{"formula": "BaIn₂Sb₄", "sg": "Pnma, No. 62", "xc": "r2SCAN+rVV10", "mean Bader atomic volume of barium [Å^3]": 29.0, "mean Bader atomic volume of indium [Å^3]": 25.4, "mean Bader atomic volume of antimony [Å^3]": 37.0}
{"formula": "CrH₁₆C₈O₂Br₂", "sg": "P1̄, No. 2", "xc": "r2SCAN+rVV10", "mean Bader atomic volume of chromium [Å^3]": 12.0, "mean Bader atomic volume of hydrogen [Å^3]": 5.9, "mean Bader atomic volume of carbon [Å^3]": 8.1, "mean Bader atomic volume of oxygen [Å^3]": 11.5, "mean Bader atomic volume of bromine [Å^3]": 35.1}
{"formula": "Fr₂AgGaCl₆", "sg": "Fm3̄m, No. 225", "xc": "r2SCAN+rVV10", "mean Bader atomic volume of francium [Å^3]": 37.9, "mean Bader atomic volume of silver [Å^3]": 18.9, "mean Bader atomic volume of gallium [Å^3]": 9.4, "mean Bader atomic volume of chlorine [Å^3]": 27.6}
{"formula": "NaLi₂AlF₆", "sg": "R3, No. 146", "xc": "r²SCAN", "mean Bader atomic volume of sodium [Å^3]": 7.6, "mean Bader atomic volume of lithium [Å^3]": 3.0, "mean Bader atomic volume of aluminum [Å^3]": 3.0, "mean Bader atomic volume of fluorine [Å^3]": 14.3}
{"formula": "Cs5Ce2F12", "sg": "C2/m", "xc": "r2SCAN+U", "mean Bader atomic volume of cesium [Å^3]": 35.1, "mean Bader atomic volume of cerium [Å^3]": 15.4, "mean Bader atomic volume of fluorine [Å^3]": 16.1}
{"formula": "Ba8Al3", "sg": "P-1", "xc": "r²SCAN", "mean Bader atomic volume of barium [Å^3]": 38.1, "mean Bader atomic volume of aluminum [Å^3]": 61.8}
{"formula": "Ba₅Pd₂", "sg": "C2/c, No. 15", "xc": "r²SCAN", "mean Bader atomic volume of barium [Å^3]": 41.7, "mean Bader atomic volume of palladium [Å^3]": 46.2}
{"formula": "Y₆Sn₂SbTe₃", "sg": "C2/m, No. 12", "xc": "r2SCAN+rVV10", "mean Bader atomic volume of yttrium [Å^3]": 17.2, "mean Bader atomic volume of tin [Å^3]": 42.2, "mean Bader atomic volume of antimony [Å^3]": 41.9, "mean Bader atomic volume of tellurium [Å^3]": 42.2}
{"formula": "Pd₆CuAl", "sg": "P4/mmm, No. 123", "xc": "r²SCAN", "mean Bader atomic volume of palladium [Å^3]": 16.1, "mean Bader atomic volume of copper [Å^3]": 11.4, "mean Bader atomic volume of aluminum [Å^3]": 6.8}
{"formula": "NaScS2", "sg": "R-3m", "xc": "r²SCAN", "mean Bader atomic volume of sodium [Å^3]": 9.0, "mean Bader atomic volume of scandium [Å^3]": 10.1, "mean Bader atomic volume of sulfur [Å^3]": 30.7}
{"formula": "MgFeCrO₄", "sg": "P4₁22, No. 91", "xc": "r2SCAN+U", "mean Bader atomic volume of magnesium [Å^3]": 5.3, "mean Bader atomic volume of iron [Å^3]": 7.5, "mean Bader atomic volume of chromium [Å^3]": 7.6, "mean Bader atomic volume of oxygen [Å^3]": 13.4}
{"formula": "K2Ag2US4", "sg": "C2/m", "xc": "r²SCAN", "mean Bader atomic volume of potassium [Å^3]": 20.8, "mean Bader atomic volume of silver [Å^3]": 19.3, "mean Bader atomic volume of uranium [Å^3]": 19.8, "mean Bader atomic volume of sulfur [Å^3]": 29.5}
{"formula": "Al2AmTe4", "sg": "P4/nbm", "xc": "r2SCAN+rVV10", "mean Bader atomic volume of aluminum [Å^3]": 8.0, "mean Bader atomic volume of americium [Å^3]": 26.0, "mean Bader atomic volume of tellurium [Å^3]": 44.4}
{"formula": "CsNpSnSe3", "sg": "P21/m", "xc": "r2SCAN+rVV10", "mean Bader atomic volume of cesium [Å^3]": 39.0, "mean Bader atomic volume of neptunium [Å^3]": 22.2, "mean Bader atomic volume of tin [Å^3]": 25.6, "mean Bader atomic volume of selenium [Å^3]": 39.1}
{"formula": "C₁₁H₁₀ClN₃O", "sg": "P1̄, No. 2", "xc": "r2SCAN+rVV10", "mean Bader atomic volume of carbon [Å^3]": 9.7, "mean Bader atomic volume of hydrogen [Å^3]": 6.0, "mean Bader atomic volume of oxygen [Å^3]": 18.1, "mean Bader atomic volume of nitrogen [Å^3]": 12.3, "mean Bader atomic volume of chlorine [Å^3]": 29.7}
{"formula": "ScZrAsP", "sg": "P4/mmm, No. 123", "xc": "r²SCAN", "mean Bader atomic volume of scandium [Å^3]": 10.7, "mean Bader atomic volume of zirconium [Å^3]": 14.0, "mean Bader atomic volume of arsenic [Å^3]": 27.3, "mean Bader atomic volume of phosphorus [Å^3]": 25.7}